Computed values

| Compound | Symmetry | Method | Remark | Energy of formation [eV/atom] |
|---|---|---|---|---|
| orthorhombic In2GaAlSb4 | Pmm2 | LDA | doubtful: it includes the strain energy of another functional's geometry | -0.1 |
| NbVN2 | Pmm2 | r2SCAN | - | -1.3 |